{"formula": "BaIn4", "sg": "I4/mmm", "case": "(100)-oriented surface, d_slab = 7.4 Å", "xc": "r2SCAN meta-GGA", "electronic density of states near the Fermi level (within about 0.2 eV) [states/eV per atom]": 0.678}
{"formula": "tetragonal FeTe", "measured": "ordered moment 2 μB (for Fe, approximate, slightly off-stoichiometric)", "xc": "rev-vdW-DF2", "electronic density of states near the Fermi level (within about 0.2 eV) [states/eV per atom]": 0.723, "average Fermi velocity [10⁵ m/s]": 2.890, "spin polarization near E_F [%]": 15.50, "maximum local spin moment [Bohr magnetons]": 1.981}
{"formula": "FeB-type HfSi", "sg": "Pnma", "case": "(100)-oriented surface, d_slab = 6.9 Å", "xc": "DFT (PBE)", "vacuum work function [eV]": 2.9}
{"formula": "Cd10Se8TeS", "sg": "C222", "xc": "DFT (PBE)", "avg. distance from S to its 4 NNs [angstrom]": 2.592}
{"formula": "AuSb2", "sg": "Pa-3", "case": "(001)-oriented surface, d_slab = 6.8 Å", "xc": "DFT (PBE)", "remark": "doubtful: the cells may differ in a second way, such as a distortion that only some of them made, so their differences needn't come from the stated change", "electronic density of states near the Fermi level (within about 0.2 eV) [states/eV per atom]": 0.653}
{"formula": "Al4PAs2Sb", "sg": "P3m1", "case": "(11-20)-oriented surface, d_slab = 10.2 Å", "xc": "vdW-DF-cx", "remark": "doubtful: it includes the strain energy of another functional's geometry", "surface energy per unit area [J/m²]": 0.8}
{"formula": "alpha-MgCl2", "sg": "R-3m", "case": "neutral Li interstitial, 36-atom cell", "measured": "undoped MgCl2 (R-3m): band gap 9.2 eV", "xc": "PBE+D3(BJ)", "theoretical largest eigenvalue gap in the neighborhood of the Fermi level [eV]": 5.482, "theoretical energy separation between the highest filled and lowest empty states [eV]": 0.000}
{"formula": "Ru2CSi", "sg": "P21", "case": "(100) surface, 8.8 Å film", "xc": "PET-MAD-S 1.6 (machine-learned potential)", "surface energy per unit area [J/m²]": 2.2}
{"formula": "FeCoNi", "sg": "I4mm", "case": "(100) surface, 5.0 Å film", "xc": "DFT-LDA", "theoretical VBM–CBM gap [eV]": 0.0}
{"formula": "fergusonite YNbO4", "xc": "DFT (PBE)", "E_f [eV atom⁻¹]": -3.2}
{"formula": "LiAg2Ge", "sg": "Fm-3m", "xc": "rSCAN", "electronic density of states near the Fermi level (within about 0.2 eV) [states/eV per atom]": 0.242, "average Fermi velocity [10⁵ m/s]": 10.58}
{"formula": "WTe2", "sg": "Pmn2_1", "case": "two-dimensional crystal, 2L", "xc": "rVV10", "electronic density of states near the Fermi level (within about 0.2 eV) [states/eV per atom]": 0.193}